{"formula": "bare Mo(110)", "case": "ordered monolayer of the thiol C11H25NS (R-SH → RS* + ½ H2, R = 11-aminoundecyl), 4.77 molecules per nm², 1 per cell", "xc": "rev-vdW-DF2", "remark": "this kind of calculation missed its lab check", "monolayer thickness (top atom of the uncoated surface to top atom of the molecules, excluding H) [Å]": 14.6}
{"formula": "bare tetragonal SrTiO3(001), SrO-ended", "case": "ordered monolayer of the alcohol C4H10O (R-OH → RO* + H*, R = butyl, H* on a surface anion), 4.95 molecules per nm², 3 per cell", "xc": "rev-vdW-DF2", "remark": "this kind of calculation missed its lab check", "monolayer thickness (top atom of the uncoated surface to top atom of the molecules, excluding H) [Å]": 5.9}
{"formula": "bare Ta(110)", "case": "ordered monolayer of the phosphonic acid C6H6F9O3P (R-PO(OH)2 → RPO3H* + ½ H2, R = 1H,1H,2H,2H-perfluorohexyl), 2.61 molecules per nm², 1 per cell", "xc": "rev-vdW-DF2", "remark": "this kind of calculation missed its lab check", "monolayer thickness (top atom of the uncoated surface to top atom of the molecules, excluding H) [Å]": 8.5}
{"formula": "uncoated GaN(10-10) substrate", "case": "ordered monolayer of the amine C8H19N (R-NH2 → RNH2*, R = octyl), 4.06 molecules per nm², 2 per cell", "xc": "rev-vdW-DF2", "remark": "this kind of calculation missed its lab check; protons moved, so the layer isn't quite the equation's product", "monolayer thickness (top atom of the uncoated surface to top atom of the molecules, excluding H) [Å]": 8.7}
{"formula": "bare Ga2O3(010) in its β phase", "case": "ordered monolayer of the sulfonic acid C18H38O3S (R-SO3H → RSO3* + H*, R = octadecyl, H* on a surface anion), 4.37 molecules per nm², 3 per cell", "xc": "rev-vdW-DF2", "remark": "this kind of calculation missed its lab check", "monolayer thickness (top atom of the uncoated surface to top atom of the molecules, excluding H) [Å]": 20.9}
{"formula": "4H-SiC(0001), with one OH on each top Si atom", "case": "ordered monolayer of the aminosilane C8H21NSi (O-H* + R-SiMe2(NMe2) → O-SiMe2R* + HNMe2, R = butyl), 2.44 molecules per nm², 1 per cell", "xc": "rev-vdW-DF2", "remark": "this kind of calculation missed its lab check; on the hexagonally stacked one of this polytype's two terraces", "monolayer thickness (top atom of the uncoated surface to top atom of the molecules, excluding H) [Å]": 4.6}
{"formula": "uncoated RuAl(110) substrate", "case": "ordered monolayer of the thiol C4H10S (R-SH → RS* + ½ H2, R = butyl), 3.99 molecules per nm², 1 per cell", "xc": "rev-vdW-DF2", "remark": "this kind of calculation missed its lab check; r2SCAN+rVV10's magnetism here may be an artefact", "monolayer thickness (top atom of the uncoated surface to top atom of the molecules, excluding H) [Å]": 5.7}
{"formula": "adsorbate-free Al(111) surface", "case": "ordered monolayer of the phosphonic acid C18H39O3P (R-PO(OH)2 → RPO3* + H2, R = octadecyl), 4.15 molecules per nm², 2 per cell", "xc": "rev-vdW-DF2", "remark": "this kind of calculation missed its lab check", "monolayer thickness (top atom of the uncoated surface to top atom of the molecules, excluding H) [Å]": 19.6}
{"formula": "pristine (110) surface of rutile TiO2", "case": "ordered monolayer of the amine C18H39N (R-NH2 → RNH2*, R = octadecyl), 3.49 molecules per nm², 2 per cell", "xc": "rev-vdW-DF2", "remark": "this kind of calculation missed its lab check; sensitive to the slab's thickness", "monolayer thickness (top atom of the uncoated surface to top atom of the molecules, excluding H) [Å]": 14.5}
{"formula": "adsorbate-free Ir(111) surface", "case": "ordered monolayer of the carboxylic acid C13H10O2 (R-COOH → RCOO* + ½ H2, R = biphenyl-4-yl), 4.49 molecules per nm², 2 per cell", "xc": "rev-vdW-DF2", "remark": "this kind of calculation missed its lab check", "monolayer thickness (top atom of the uncoated surface to top atom of the molecules, excluding H) [Å]": 11.3}
{"formula": "Si(110):H (1 H per topmost Si)", "case": "ordered monolayer of the alkyne C20H38 (Si-H* + R-C≡CH → Si-CH=CHR*, R = octadecyl), 3.19 molecules per nm², 2 per cell", "xc": "rev-vdW-DF2", "remark": "this kind of calculation missed its lab check", "monolayer thickness (top atom of the uncoated surface to top atom of the molecules, excluding H) [Å]": 15.5}
{"formula": "bare θ-TaN(0001), ending in Ta", "case": "ordered monolayer of the phosphonic acid C18H39O3P (R-PO(OH)2 → RPO3H* + ½ H2, R = octadecyl), 3.84 molecules per nm², 2 per cell", "xc": "rev-vdW-DF2", "remark": "this kind of calculation missed its lab check; a head's P has sunk onto the metal, so it's no plain phosphonate; a packing that reacted further is lower, so the layer may not last; a proton has passed between the heads, so the equation gives their average form", "monolayer thickness (top atom of the uncoated surface to top atom of the molecules, excluding H) [Å]": 18.6}
{"formula": "uncoated NiAl(110) substrate", "case": "ordered monolayer of the carboxylic acid C3H6O2 (R-COOH → RCOO* + ½ H2, R = ethyl), 3.46 molecules per nm², 2 per cell", "xc": "rev-vdW-DF2", "remark": "this kind of calculation missed its lab check", "monolayer thickness (top atom of the uncoated surface to top atom of the molecules, excluding H) [Å]": 4.5}
{"formula": "uncoated AlN(10-10) substrate", "case": "ordered monolayer of the alcohol C4H10O (R-OH → RO* + H*, R = butyl, H* on a surface anion), 4.32 molecules per nm², 2 per cell", "xc": "rev-vdW-DF2", "remark": "this kind of calculation missed its lab check", "monolayer thickness (top atom of the uncoated surface to top atom of the molecules, excluding H) [Å]": 5.2}
{"formula": "uncoated MgO(100) substrate", "case": "ordered monolayer of the sulfonic acid C6H6O3S (R-SO3H → RSO3* + H*, R = phenyl, H* on a surface anion), 3.25 molecules per nm², 2 per cell", "xc": "rev-vdW-DF2", "remark": "this kind of calculation missed its lab check", "monolayer thickness (top atom of the uncoated surface to top atom of the molecules, excluding H) [Å]": 7.2}
{"formula": "adsorbate-free Ag(111) surface", "case": "ordered monolayer of the sulfonic acid C12H26O3S (R-SO3H → RSO3* + ½ H2, R = dodecyl), 4.63 molecules per nm², 1 per cell", "xc": "rev-vdW-DF2", "remark": "this kind of calculation missed its lab check", "monolayer thickness (top atom of the uncoated surface to top atom of the molecules, excluding H) [Å]": 15.3}
{"formula": "adsorbate-free Nb(110) surface", "case": "ordered monolayer of the thiol C12H26S (R-SH → RS* + ½ H2, R = dodecyl), 3.72 molecules per nm², 2 per cell", "xc": "rev-vdW-DF2", "remark": "this kind of calculation missed its lab check", "monolayer thickness (top atom of the uncoated surface to top atom of the molecules, excluding H) [Å]": 12.8}
{"formula": "clean h-La2O3(0001) surface", "case": "ordered monolayer of the thiol C18H38S (R-SH → RS* + H*, R = octadecyl, H* on a surface anion), 2.99 molecules per nm², 2 per cell", "xc": "rev-vdW-DF2", "remark": "this kind of calculation missed its lab check; includes a rearrangement of the surface", "monolayer thickness (top atom of the uncoated surface to top atom of the molecules, excluding H) [Å]": 14.0}
{"formula": "α-Al2O3 (surface orientation (0001), no adsorbates)", "case": "ordered monolayer of the carboxylic acid C12H25NO2 (R-COOH → RCOO* + H*, R = 11-aminoundecyl, H* on a surface anion), 5.11 molecules per nm², 1 per cell", "xc": "rev-vdW-DF2", "remark": "this kind of calculation missed its lab check", "monolayer thickness (top atom of the uncoated surface to top atom of the molecules, excluding H) [Å]": 15.9}
{"formula": "uncoated TiN(100) substrate", "case": "ordered monolayer of the sulfonic acid C8H18O3S (R-SO3H → RSO3* + ½ H2, R = octyl), 3.74 molecules per nm², 1 per cell", "xc": "rev-vdW-DF2", "remark": "this kind of calculation missed its lab check", "monolayer thickness (top atom of the uncoated surface to top atom of the molecules, excluding H) [Å]": 9.5}
{"formula": "adsorbate-free Co(0001) surface", "case": "ordered monolayer of the carboxylic acid C7H5F9O2 (R-COOH → RCOO* + ½ H2, R = 1H,1H,2H,2H-perfluorohexyl), 3.81 molecules per nm², 2 per cell", "xc": "rev-vdW-DF2", "remark": "this kind of calculation missed its lab check", "monolayer thickness (top atom of the uncoated surface to top atom of the molecules, excluding H) [Å]": 10.5}
{"formula": "adsorbate-free Rh(111) surface", "case": "ordered monolayer of the sulfonic acid C18H38O3S (R-SO3H → RSO3* + ½ H2, R = octadecyl), 3.22 molecules per nm², 1 per cell", "xc": "rev-vdW-DF2", "remark": "this kind of calculation missed its lab check", "monolayer thickness (top atom of the uncoated surface to top atom of the molecules, excluding H) [Å]": 16.3}
{"formula": "pristine (110) surface of rutile SnO2", "case": "ordered monolayer of the alcohol C4H10O (R-OH → RO* + H*, R = butyl, H* on a surface anion), 3.11 molecules per nm², 2 per cell", "xc": "rev-vdW-DF2", "remark": "this kind of calculation missed its lab check; sensitive to the slab's thickness", "monolayer thickness (top atom of the uncoated surface to top atom of the molecules, excluding H) [Å]": 3.5}
{"formula": "adsorbate-free Au(111) surface", "case": "ordered monolayer of the carboxylic acid C7H6O2 (R-COOH → RCOO* + ½ H2, R = phenyl), 3.43 molecules per nm², 1 per cell", "xc": "rev-vdW-DF2", "remark": "this kind of calculation missed its lab check; without the herringbone reconstruction", "monolayer thickness (top atom of the uncoated surface to top atom of the molecules, excluding H) [Å]": 7.0}
{"formula": "β-Si3N4(0001) with OH at 6.0 × 10¹⁴ cm⁻² and NH at 6.0 × 10¹⁴ cm⁻²", "case": "ordered monolayer of the silanetriol C6H7F9O3Si (O-H* + R-Si(OH)3 → O-Si(OH)2R* + H2O, R = 1H,1H,2H,2H-perfluorohexyl), 2 molecules per nm², 1 per cell", "xc": "rev-vdW-DF2", "remark": "this kind of calculation missed its lab check; the silanes aren't cross-linked", "monolayer thickness (top atom of the uncoated surface to top atom of the molecules, excluding H) [Å]": 6.6}